DFT results

RbAuS2 (Cmcm) by PET-OMAD-S (machine-learned potential) -> energy of formation -0.59 eV per atom
NiAs-type BaO by GGA-PBEsol -> volume 19.9 Å³ per atom
Ag4Cu5 (P3m1), gold incorporated on the silver sublattice (site 3 of 4), 3.57% Au by r2SCAN meta-GGA -> density of states within about 0.4 eV of the Fermi level 0.280 states/eV per atom
Mg4Hf3ZrRh4Ga4 (P-43m) by GGA-PBEsol -> refractive index at 193 nm 1.231, extinction coefficient at 193 nm 2.024